Computed values

Task: estimate the r2SCAN result for lithium vanadium disulfide (LiVS2) (#157) (remark: the magnetic order is undecided).
Answer: largest atomic moment 1.75 μB, magnetisation 0.37 T and lead of parallel spins over the best other order 0.0 meV per magnetic atom

Task: estimate the r2SCAN result for ScHfTi (#40) (remark: the magnetic order is undecided).
Answer: largest atomic moment 0.66 μB, magnetisation 0.00 T, size of the spin polarisation at Fermi level 0.00 % and lead of parallel spins over the best other order -3.1 meV per magnetic atom

Q: What does r2SCAN give for CoNiPt (#63)?
A: The largest atomic moment is 2.13 μB, the magnetisation is 0.98 T, the size of the spin polarisation at Fermi level is 70 % and the lead of parallel spins over the best other order is 68 meV per magnetic atom.

Task: estimate the r2SCAN result for SrCaV2O6 (Pmn21) (remark: the magnetic order is undecided).
Answer: largest atomic moment 0.82 μB, magnetisation 0.21 T, size of the spin polarisation at Fermi level 100 % and lead of parallel spins over the best other order 0.0 meV per magnetic atom